Computed values

* Ac3Cu2AlO9 in P-3m1: DFT-r2SCAN electron effective mass 0.74 m_e
* Cs2B12H12 (cesium dodecahydro-closo-dodecaborate) in Fm-3, cubic: DFT-r2SCAN electron effective mass 0.57 m_e
* brannerite PuTi2O6: DFT-r2SCAN electron effective mass 7.20 m_e
* Sr8AsP3Cl4 in R-3m, rhombohedral: r2SCAN+rVV10 electron effective mass 0.46 m_e
* MnS2 (manganese disulfide) in P21/c, monoclinic: DFT-r2SCAN electron effective mass 3.40 m_e
* BiMnSe2Br in Pnma, orthorhombic: r2SCAN+rVV10 electron effective mass 0.41 m_e
* NaZnAsSe3 in P21/m, monoclinic: r2SCAN+rVV10 electron effective mass 0.29 m_e
* LiMnIO6 in P312: DFT-r2SCAN electron effective mass 2.50 m_e
* Cr4GeS8 in F-43m, cubic: DFT-r2SCAN electron effective mass 0.44 m_e
* C6H7Br2N in P21/c, monoclinic: r2SCAN+rVV10 electron effective mass 8.10 m_e
* C14H13NO4 in Pc, monoclinic: r2SCAN+rVV10 electron effective mass 10.00 m_e
* Rb3NaV2O7 in C2/m, monoclinic: DFT-r2SCAN electron effective mass 9.40 m_e
* Na3TlPa2Te6 in C2/m, monoclinic: r2SCAN+rVV10 electron effective mass 8.70 m_e
* ThCoSb in F-43m, cubic: DFT-r2SCAN electron effective mass 0.63 m_e
* AgSbSe2 (silver antimony selenide) in C2/c, monoclinic: r2SCAN+rVV10 electron effective mass 0.33 m_e
* Rb2VCl3F in Immm: r2SCAN+U+rVV10 electron effective mass 1.50 m_e
* rhombohedral BiI3 in R-3: r2SCAN+rVV10 electron effective mass 0.83 m_e
* Ag5SbSe4 in Cmc21: DFT-r2SCAN electron effective mass 0.16 m_e
* Zn2NiAsO6 in C2/c, monoclinic: r2SCAN+U electron effective mass 3.50 m_e
* Fr2ZnF4 in I4/mmm, tetragonal: DFT-r2SCAN electron effective mass 0.38 m_e
* CaCuScTe3 in P21/m, monoclinic: r2SCAN+rVV10 electron effective mass 0.48 m_e
* K3Ag3ZnF8 in R-3m: DFT-r2SCAN electron effective mass 0.60 m_e
* CsSbO3 in R-3, rhombohedral: r2SCAN+rVV10 electron effective mass 0.45 m_e
* RbSb(SO4)F2 in Pna21, orthorhombic: DFT-r2SCAN electron effective mass 3.40 m_e
* LiTl2MnCl5 in Cmc21: r2SCAN+U+rVV10 electron effective mass 0.66 m_e
* RbLi2YCl6 in R-3: r2SCAN+rVV10 electron effective mass 3.40 m_e
* RbVSbI6 in P312, trigonal: r2SCAN+U+rVV10 electron effective mass 1.30 m_e
* Li2MgHfS4 in I-4m2, tetragonal: DFT-r2SCAN electron effective mass 0.38 m_e
* ordered W0.25Mo0.75Te0.5Se1.5 in P3m1, trigonal: r2SCAN+rVV10 electron effective mass 0.78 m_e
* K2SmYO4 in P2/m, monoclinic: DFT-r2SCAN electron effective mass 0.73 m_e
* Li2Cu2US4 in C2/m, monoclinic: DFT-r2SCAN electron effective mass 8.60 m_e
* Sn2Se3 in Pnma: r2SCAN+rVV10 electron effective mass 0.60 m_e